| crystal | space group | functional | result |
|---|---|---|---|
| LuMn4Si2H2 | P42/mnm | DFT (r2SCAN) | calculated energy gap 0.0 eV |
| hexagonal sodium manganese chromium oxide (NaMn$_2$CrO$_6$) | P6$_3$/mcm | r²SCAN+rVV10 | bulk modulus B 71 GPa |
| tetragonal InTlGeTe$_4$ | I$\bar{4}$ | r²SCAN+rVV10 | total magnetic moment per atom 0.0 μ_B/atom |
| cubic cesium mercury zinc fluoride (Cs$_2$HgZnF$_6$) | Fm$\bar{3}$m | r²SCAN+rVV10 | atomic volume 17 Å³ per atom |